Compound  System  Functional  Remark  Result
polar Pca2₁ phase of HfO2 with 6.25 cat.% Ce  biaxially strained (-2%) (001) film, single Hf30Ce2O64 SQS, coherent polarization reversal by exchange of the polar and nonpolar spacer layers  HSE06 on r2SCAN+rVV10 geometries  not checked against measurements  ΔE_sw (switching barrier) 66.3 meV per formula unit
a-In–Ga–Zn–O with cation ratio In:Ga:Zn = 2:1:1  O atom (neighbours In at 2.04 Å (which has 4 O), Zn at 2.07 Å (4 O), In at 2.10 Å (6 O), In at 2.11 Å (6 O)), defect-free, melt-quenched sample 7  r2SCAN ΔSCF  not checked against measurements; a learned potential made the glass  O 1s chemical shift in binding energy, referenced to the average of all O sites in the defect-free film 0.24 eV